HfSnGeSiO8 in P2 (superlattice with 2/2 periodicity) was studied in PBEsol, where its mean nearest-neighbour (NN) distance of tin for a coordination number of 4 equals 2.110 angstrom and its mean nearest-neighbour (NN) distance of hafnium for a coordination number of 4 equals 2.104 angstrom.